Simulation summary

Crystal	Space group	System	Theory	Remark	Result
zincblende gallium(III) arsenide	#216	$\mathrm{B_{Ga}}$-$\mathrm{H_{i}}$ associate, charge 0, spin 1/2, about C3v symmetry, nucleus: Ga with 4 As at 2.45 Å, 6.59 Å from the atom with the most spin, mean of 3 alike	HSE06 hybrid DFT	the isotropic part lacks core polarization	principal value of A(⁶⁹Ga) closest to zero 23.5 MHz; gallium-69 hyperfine parameter along the principal axis of second-strongest coupling 23.8 MHz; principal value of A(⁶⁹Ga) with the greatest magnitude 27.1 MHz
extra W atom in porous organosilicate glass (SiCOH) with two methyl groups to three Si	-	electron chemical potential at midgap	PBEsol on r2SCAN geometries	not checked against measurements; the glass is a bond-switching model; a higher charge may be more stable; no lower charge was tried; this method may prefer other sites	energetically favored charge state 0.00 e
HfZrO$_{4}$ (HZO)	#7	$\mathrm{Sc_{Hf}}$-$\mathrm{Y_{Hf}}$ associate, polar orthorhombic phase, Hf and Zr in alternate (001) planes, charge -1, spin 1/2, about C1 symmetry, nucleus: Y with 7 O at 2.16 to 2.43 Å, part of the defect, 2.43 Å from the atom with the most spin	DD-PBE0 on HSE06 geometries	this charge is never the stable one	Voronoi spin population of the atom 0.005 electrons
short-circuited metal-ferroelectric-metal capacitor with (001)-oriented Pca21 Hf$_{0.5}$Zr$_{0.5}$O$_{2}$ and RuAl(110) electrodes	-	8 cation planes thick, ordered alloy, CsCl-type RuAl strained to fit the film, abrupt single-domain model, polarization counted from cubic fluorite, with 1/2 N added for each outermost cation at its top interface	LDA on r2SCAN+rVV10 geometries	not checked against measurements; such voltages were far off in lab checks, mostly with the wrong sign	V$_{built}$-in (top-electrode minus bottom-electrode electron barrier, zero electric displacement) -0.05 V
gas-phase reaction of ReCl$_{5}$ with (CH$_{3}$)$_{3}$CNH$_{2}$ to form Re((CH$_{3}$)$_{3}$CNH)Cl$_{4}$ by proton transfer and HCl elimination	-	-	ωB97X-D3(BJ) (ωB97X-V for some structures)	-	entropy of activation at 298 K and 1 bar relative to the separated reactants on the triplet path -176.8 J/(mol K); ZPE(TS) − ZPE(separated reactants) for the triplet channel -11.8 kJ mol⁻¹
A-type lanthana	-	$\mathrm{Hf_{La}}$-$\mathrm{O_{i}}$ associate, charge +2, spin 1/2, about C1 symmetry, nucleus: La with 8 O at 2.34 to 3.14 Å, 4.88 Å from the atom with the most spin	r2SCAN on HSE06 geometries	the isotropic part lacks core polarization	¹³⁹La isotropic hyperfine coupling constant 11.0 MHz; anisotropic ¹³⁹La hyperfine coupling constant b (A∥ = a + 2b) 6.00 MHz
adsorbate-free Ir(111)	-	band of the antisymmetric C-H stretch of CH3 bonded to C (2 modes per cell) at the reacting site after the step Ru(EtCp)2 → C14H17Ru* + H* (Ru(EtCp)2 dissociates at a C-H bond of an ethyl's CH3), cell covering 1.0 square nanometres	r2SCAN+rVV10	such values missed their lab check in r2SCAN+rVV10; the product may have lower forms	lowest harmonic frequency in the band 3067 cm⁻¹; highest harmonic frequency in the band 3082 cm⁻¹
monoclinic HfO2	P21/c	Al on Hf's site next to W on Hf's site, charge +1	r2SCAN meta-GGA	such values missed their lab check	O 1s BE(defective) − BE(pristine), initial state only, single atom, higher-valued of 2 kinds of site at 2.9 Å from the defect centre 0.20 eV; initial-state O 1s BE shift vs. pristine bulk (one atom at 3.1 Å from the defect center, lower-valued of 2 distinct environments there) -0.05 eV; O 1s BE(defective) − BE(pristine), initial state only, single atom, higher-valued of 2 kinds of site at 3.1 Å from the defect centre 1.05 eV; initial-state O 1s core-level shift ΔE$_{B}$ with respect to the perfect crystal for the atom at 3.2 Å from the defect centre 0.51 eV; initial-state O 1s BE shift vs. pristine bulk (one atom at 3.7 Å from the defect center, lower-valued of 2 distinct environments there) 0.01 eV; O 1s BE(defective) − BE(pristine), initial state only, single atom, higher-valued of 2 kinds of site at 3.7 Å from the defect centre 0.77 eV
4H-silicon carbide	-	$\mathrm{Mg_{Si}}$-$\mathrm{V_{Si}}$ associate, on a hexagonal Si lattice site and a quasi-cubic Si lattice site, respectively, total spin moment 2 μB in the -2 charge state and 3 μB in the -3 charge state	HISS	the same atoms are lower as another defect; the spin is unsure; may be a broken-symmetry spin state; the pair isn't bound at some charges; such values missed their lab check	vertical emission energy for recombination of a conduction band electron with the defect in charge state -2 0.81 eV; E$_{abs}$ for electron photoemission to the conduction band from q = -3 (vertical) 1.39 eV; vertical optical emission energy, defect to valence band, charge -3 before capture 2.29 eV; Franck-Condon photoionization energy for hole release from charge -2 2.87 eV
zincblende indium(III) phosphide	#216	$\mathrm{C_{In}}$, net charge -1, off-centre C in the optimised geometry	DFT (PBEsol)	rough, as its electronic state depends on the k-points	C–P distance for the 3 nearest P atoms among the neighbors of C and of its initial site 1.83 angstrom; C–P distance (4th nearest P among the neighbors of C and of its original site) 3.21 angstrom
Si(001)-(2×1):H surface with SB steps of the rebonded type, bare only at the reaction site	-	reaction CH3* + H* → CH4(g) (recombinative desorption) at two neighbouring rebonded atoms at a step's foot (Si-CH3 and Ge-H), cell cross-section 4.73 nm² parallel to the surface	transition-state theory on r2SCAN+rVV10	this method missed its lab check on barriers; a state with two lone dangling bonds may have a lower, spin-polarized form	lg(k/s⁻¹) at 400 °C -6.6; lg(k/s⁻¹) at 600 °C -2.0; lg(k/s⁻¹) at 800 °C 0.9; lg(k/s⁻¹) at 1000 °C 2.9
oxygen vacancy (V_O) in amorphous indium gallium zinc oxide with In:Ga:Zn = 5:1:3	-	simulation cell of 168 atoms, sample ID 5	r2SCAN + transition-state theory	a learned potential made the glass; not checked against measurements	log10 of the diffusion pre-exponential factor D$_{0}$ in cm²/s, charge state +2, 100 to 400 °C -1.2
amorphous oxide of Ga and Zn in the atomic ratio 5:1	-	O atom (bonded to 3 Ga at 1.85 to 1.92 Å), defect-free quenched configuration #5	LAK on r2SCAN geometries	such values missed their lab check; a learned potential made the glass	¹⁷O NMR quadrupolar coupling parameter C_Q 4.89 MHz
amorphous oxide of In and Ga in the atomic ratio 1:1	-	In atom (with a share of the trapped electrons; neighbours O at 2.15, 2.15, 2.16 and 2.32 Å; nearest metal Ga at 2.96 Å; 1.74 Å from the defect) at an O vacancy (charge 0; the missing O was bonded to 3 In and 1 Ga; nearest metals In at 1.7 Å, Ga at 1.8 Å, In at 2.2 Å, In at 2.6 Å and Ga at 3.0 Å)	HSE06 on r2SCAN geometries	such values missed their lab check, which had only other elements; a learned potential made the glass	¹¹⁵In C_Q 161 MHz; EFG tensor asymmetry 0.52
solid La(C11H20NO2)3 (C11H20NO2 has SMILES COCCN=C(C)C=C([O-])C(C)(C)C)	-	hypothetical P21/c molecular crystal with 4 formula units in the primitive cell, packing taken from the Gd analog	r2SCAN+rVV10//rev-vdW-DF2	the same calculation in rev-vdW-DF2 missed its lab check on differences between like compounds	sublimation energy excluding zero-point and thermal contributions 172.5 kJ mol⁻¹; latent heat of sublimation at 298 K, estimated by subtracting 2RT from the static energy 167.5 kJ mol⁻¹
clean (101)-oriented anatase-type TiO$_{2}$ surface	-	Cl atom (in Cl2HSi; bonded to Si, and to Ti of the surface; one of 2 alike) of reacted SiHCl3 (split into Cl2HSi (on O and Ti) and Cl (on Ti)), adsorbed at an areal density of 0.86/nm²	PBEsol ΔSCF on r2SCAN+rVV10 geometries	its lab check passed, but had no case like this; other products may be lower	Cl 2p3/2 BE (vs. E$_{vac}$ of the adsorbate-free surface, one-point calibration to experiment) 205.47 eV
amorphous oxide of In and Zn in the atomic ratio 1:1	-	O atom (bonded to 2 In and 1 Zn; to 3 In and 1 Zn without the defect; 3.95 Å from the defect) at an O vacancy with one H 2.0 Å away (charge -1; as H on metal; the missing O was bonded to 3 In and 1 Zn; the metals nearest to the vacant site are Zn at 1.5 Å, In at 2.0 Å, In at 2.3 Å, In at 2.8 Å and In at 3.0 Å)	r2SCAN meta-GGA	such values missed their lab check; a learned potential made the glass; it may ionize in a larger cell; metals trap two of the electrons, and in HSE06 such forms are almost never as stable as charge +1	¹⁷O NMR quadrupolar coupling parameter C_Q 4.83 MHz; EFG tensor asymmetry 0.54
hydroxylated α-Al$_{2}$O$_{3}$(0001) (15.3 bridging OH/nm²)	-	band of the rock of CH3 bonded to Si (the 2nd highest in wavenumber of 3 such; 2 modes per cell) at the reacting site before the step O-SiMe3* + TiCl4 → O-TiCl3* + SiMe3Cl (earlier: SiMe3(NMe2) binds at O-H and loses NMe2 as HNMe2), cell covering 1.4 square nanometres	DFT (PBEsol)	not checked against measurements	IR intensity per cell from the dynamic dipole normal to the surface 4.5 km/mol
HCl attack on a ScCl$_{2}$(H$_{2}$O)-OSc(OH)$_{2}$(H$_{2}$O) cluster representing Sc$_{2}$O$_{3}$ with Sc–O bond rupture in aqueous medium	-	3 additional explicit water molecules, 1 M pre-associated etchant, alternative to the lowest pathway found, incoming group binds to the metal first	LC-ωPBE-D3(BJ)/SMD//B3LYP-D4	this method missed its lab check; the metal has fewer neighbors than in many solids, so may react far more easily than its film; the metal may hold too few waters; ωB97M-V's barriers on metals are below measured ones; forms with a further bridge, which can be much lower, were left out	maximum Gibbs energy rise from the reactants or any minimum to a later transition state at 25 °C 56.5 kJ mol⁻¹
baddeleyite (zirconium dioxide)	-	$\mathrm{Sr_{Zr}}$-$\mathrm{V_{O}}$ associate, charge +1, spin 1/2, on the O site with 3 Zr at a mean 2.09 Å, about C1 symmetry, nucleus: Sr with 7 O at 2.29 to 3.01 Å, part of the defect, 4.24 Å from the atom with the most spin	DD-PBE0 on HSE06 geometries	this charge is never the stable one	electric quadrupole coupling constant of strontium-87 116 MHz; Voronoi spin population of the atom 0.005 electrons
wurtzite aluminum nitride	#186	$\mathrm{Be_{Al}}$, charge -1, atom: Al with 4 N at 1.86 to 1.93 Å, 3.0 Å from the defect	HSE06 ΔSCF on r2SCAN geometries	such values missed their lab check, which had only other elements	Al 2p core-level shift (CLS) referenced to the ideal bulk crystal -0.59 eV
CoCp2 adsorbed on Co/Si-terminated CoSi(100) precovered with 3.8 I per nm²	-	1.56 nm² of surface per periodic cell	RPBE//rev-vdW-DF2	the same calculation in rev-vdW-DF2 missed its lab check on clean surfaces; the search may have missed a lower arrangement of the layer	surface binding energy of the adsorbate, E$_{b}$ (negative if bound) -0.50 eV; shift in adsorption energy vs. the clean surface (positive if weaker) -0.22 eV
TaC	Fm-3m	Os migration by the interstitial mechanism	r2SCAN meta-GGA	-	Bader atomic charge of osmium in the transition-state configuration -0.17 e; Os magnetic moment at the saddle point 0 Bohr magnetons; V$_{rel}$ (saddle point) 25.8 Å^3; d$_{min}$(Os-C) at the TS 1.93 angstrom; d$_{min}$(Os-Ta) at the TS 2.16 angstrom
interstitial H near the nitrided SiO$_{2}$/4H-SiC(11$\bar{2}$0) interface	-	1.4 Å from interface 1 in a-SiO$_{2}$, bonded to 1 N for q = +1 and to 1 Si for q = -1	TASK	one site in one model; a metastable level in HSE06; the H stays a proton, with its electrons on the stack's own atoms; the same calculation in HSE06 missed its lab check	0/-1 trap level above the valence band edge of 4H-SiC 0.99 eV
the gas-phase dissociative electron attachment e⁻ + YCl2(OtBu) → YCl(OtBu)⁻ + Cl	-	-	CCSD(T)//ωB97X-D3(BJ)	not checked against measurements	thermodynamic energy threshold E$_{thr}$ at 0 K 4.01 eV
amorphous indium gallium zinc oxide with an atomic ratio of In:Ga:Zn = 1:2:1	-	In atom (neighbours O at 2.00, 2.07, 2.16, 2.18 and 2.46 Å; nearest metal Ga at 3.09 Å; 5.09 Å from the defect) at an O vacancy holding one H (charge 0; as H on metal; the missing O was bonded to 2 In and 1 Ga; nearest metals Ga at 2.0 Å, In at 2.1 Å, In at 2.2 Å, In at 3.2 Å and Zn at 3.3 Å)	LAK on r2SCAN geometries	a learned potential made the glass; it may ionize in a larger cell; this form is never the stable one in HSE06	s-projected atomic spin population (PAW sphere) 0.003 electrons; atomic p spin population (PAW sphere) 0.000 electrons; d spin density integrated over the atom's PAW sphere 0.001 electrons
H2 adsorbed on Si-terminated CoSi2(111) precovered with 9.9 Cl per nm²	-	1.12 nm² cell	RPBE//rev-vdW-DF2	the same calculation in rev-vdW-DF2 missed its lab check on clean surfaces; the surface itself rearranges; the layer rearranges into a lower form than its reference; may include a further rebuilding of the surface	surface binding energy of the adsorbate, E$_{b}$ (negative if bound) 0.01 eV; shift in adsorption energy vs. the clean surface (positive if weaker) 0.00 eV
h-BN-like AlN with 6.25% Zr and 2.08% compensating vacancies on the cation sublattice, constrained to be planar	-	epitaxially strained to the (0001) plane of the wurtzite phase at +3% biaxial strain, single Al$_{44}$Zr$_{3}$N$_{48}$ SQS	HSE06 on r2SCAN+rVV10 geometries	not checked against measurements	relative energy with respect to the wurtzite film 138.9 meV per formula unit
Co (cobalt)	#194	B atoms dispersed at random in the lattice interstices, 6.2 per 100 host sites, ferromagnetic initial configuration	r2SCAN on PBEsol geometries	many defects may have changed form on relaxing; not fully relaxed; this functional tends to overestimate metals' moments	average local moment magnitude 1.64 Bohr magnetons; maximum absolute atomic magnetic moment 1.90 Bohr magnetons
MgZnO2	Pmc21	Cu on Mg's site, an ordered alloy	r2SCAN meta-GGA	-	copper Bader net charge at a total defect charge of +1 1.32 e; copper Bader net charge at a total defect charge of 0 1.15 e; copper Bader net charge at a total defect charge of -1 0.66 e
TaAl$_{3}$ (tantalum trialuminide)	#139	D0₂₂ lattice under equibiaxial tension in (001), out-of-plane stress relaxed	r2SCAN meta-GGA	-	out-of-plane strain at 0.8% biaxial strain -0.3 %; out-of-plane strain at 2% biaxial strain -0.8 %; out-of-plane strain at 4% biaxial strain -1.7 %; out-of-plane strain at 6% biaxial strain -2.6 %; out-of-plane strain at 8% biaxial strain -3.5 %; out-of-plane strain at 10% biaxial strain -4.6 %
hydrogen-passivated Ge(100)-2×1 surface with one hydrogen atom on each dimer atom	-	etch step (*Ge)Ge(OH)3 + H2O(g) + NH3(g) → *GeH + Ge(OH)4(g) + NH3(g) (H2O breaking the last Ge-Ge back bond, with NH3 as the proton's relay; once the site has reacted with 2 H2O), computational cell spanning 1.28 nm² in the surface plane	r2SCAN+rVV10	may include the relief of strain in an etched pit	zero-point correction ΔE$_{ZPE}$ to the energy of reaction from isolated reactants to isolated products -0.03 eV